Computed values

Ru2CoPt4Ag (space group P4/mmm, tetragonal) was studied in PET-OMat-S (machine-learned potential), where its lowest ω_opt(Γ) (< 0 if imaginary) equals 78.61 cm^-1. C5H10N2O6 (space group P21, monoclinic) was studied in r2SCAN+D3(BJ), where its lowest ω_opt(Γ) (< 0 if imaginary) equals 60.51 cm^-1. Within HSE06, TaW6Ti (space group P4/mmm) is found to have a lowest ω_opt(Γ) (< 0 if imaginary) of 128.5 cm^-1. Co4AsP3Te4 (space group Cm) was studied in PET-MAD-S 1.6 (machine-learned potential), where its lowest ω_opt(Γ) (< 0 if imaginary) equals 117.4 cm^-1. Within EAM (force field), Ta2FeCo2 (space group Immm) (remark: doubtful: it relaxed to a cell whose proportions differ from the given one's by over 8%) is found to have a lowest ω_opt(Γ) (< 0 if imaginary) of 45.60 cm^-1. Within PET-MAD-S 1.6 (machine-learned potential), U2Ti (space group P6/mmm, hexagonal) is found to have a lowest ω_opt(Γ) (< 0 if imaginary) of 34.20 cm^-1. Within r2SCAN, kotulskite (PdTe) is found to have a lowest ω_opt(Γ) (< 0 if imaginary) of 74.02 cm^-1. La2CF2 (space group R-3m, rhombohedral) was studied in SevenNet-l3i5+D3(BJ) (machine-learned potential), where its lowest ω_opt(Γ) (< 0 if imaginary) equals 74.06 cm^-1. UBC (space group Cmcm, orthorhombic) (+1.6% (001) biaxial strain) was studied in PET-OMat-S (machine-learned potential), where its lowest ω_opt(Γ) (< 0 if imaginary) equals 116.3 cm^-1. CrPt4RhP (space group P4/mmm, tetragonal) was studied in PET-OMat-S (machine-learned potential), where its lowest ω_opt(Γ) (< 0 if imaginary) equals 66.40 cm^-1. Within PBEsol, In4Al2PAs5 (space group P3m1, trigonal) is found to have a lowest ω_opt(Γ) (< 0 if imaginary) of 31.54 cm^-1. Within PET-OMat-S (machine-learned potential), HfVPd10 (space group C2/m) is found to have a lowest ω_opt(Γ) (< 0 if imaginary) of 73.64 cm^-1. TaCo4Al5 (space group P4/mmm, tetragonal) was studied in HISS, where its lowest ω_opt(Γ) (< 0 if imaginary) equals 82.70 cm^-1. Within PBEsol, MoPtAgAl (space group F-43m, cubic) is found to have a lowest ω_opt(Γ) (< 0 if imaginary) of 118.8 cm^-1. Within MACE-MPA-0 (machine-learned potential), La3Al15Zr5O37 (space group Cc) is found to have a lowest ω_opt(Γ) (< 0 if imaginary) of 52.01 cm^-1. Cu6AgAuZn4 (space group I4/mmm, tetragonal) was studied in PET-OMat-S (machine-learned potential), where its lowest ω_opt(Γ) (< 0 if imaginary) equals 29.42 cm^-1. Within MACE-MPA-0 (machine-learned potential), CoNi2InSb (space group P-6m2, hexagonal) is found to have a lowest ω_opt(Γ) (< 0 if imaginary) of 91.69 cm^-1. Within PBEsol, NbAlCo (space group P63/mmc, hexagonal) is found to have a lowest ω_opt(Γ) (< 0 if imaginary) of 82.08 cm^-1. Within PET-MAD-S 1.6 (machine-learned potential), Hg2SnGeBi3P (space group P1, triclinic) is found to have a lowest ω_opt(Γ) (< 0 if imaginary) of 17.23 cm^-1. ScIrCoGe (space group F-43m, cubic) was studied in PET-OMat-S (machine-learned potential), where its lowest ω_opt(Γ) (< 0 if imaginary) equals 145.8 cm^-1. Within PBEsol, K2GeI4 (space group I4/mmm, tetragonal) is found to have a lowest ω_opt(Γ) (< 0 if imaginary) of -25.31 cm^-1. Rh7Si (space group Fm-3m, cubic) was studied in PET-OMat-S (machine-learned potential), where its lowest ω_opt(Γ) (< 0 if imaginary) equals 28.60 cm^-1. Within PET-OMat-S (machine-learned potential), LiCu4S4 (space group P-3m1) is found to have a lowest ω_opt(Γ) (< 0 if imaginary) of 23.83 cm^-1. Ir8Fe (space group I4/mmm, tetragonal) was studied in PBEsol, where its lowest ω_opt(Γ) (< 0 if imaginary) equals 119.2 cm^-1. RuNi2Al3 (space group P-3m1, trigonal) was studied in HSEsol, where its lowest ω_opt(Γ) (< 0 if imaginary) equals 156.7 cm^-1. GaAl5As6 (space group Pmm2, orthorhombic) (biaxially strained by +2.4% in the (001) plane, cell otherwise fixed) was studied in PBEsol, where its lowest ω_opt(Γ) (< 0 if imaginary) equals 63.34 cm^-1. Within r2SCAN+D3(BJ), CH2ClI (space group Pna21, orthorhombic) (P = 2 GPa) is found to have a lowest ω_opt(Γ) (< 0 if imaginary) of 16.88 cm^-1. Within r2SCAN, CdIrNiGa (space group F-43m, cubic) is found to have a lowest ω_opt(Γ) (< 0 if imaginary) of 127.1 cm^-1. Y2O2Te (space group I4/mmm) was studied in PBEsol, where its lowest ω_opt(Γ) (< 0 if imaginary) equals 72.00 cm^-1, its ⟨ε∞⟩ equals 7.212 and its mean long-wavelength refractive index equals 2.686. Within PET-OMat-S (machine-learned potential), Pt2Al (space group P63/mmc, hexagonal) is found to have a lowest ω_opt(Γ) (< 0 if imaginary) of 68.79 cm^-1. BaCuZn2 (space group R-3m) was studied in MACE-MPA-0 (machine-learned potential), where its lowest ω_opt(Γ) (< 0 if imaginary) equals 48.11 cm^-1. Within vdW-DF2, Co2SSe (space group I-42d) is found to have a lowest ω_opt(Γ) (< 0 if imaginary) of 20.92 cm^-1.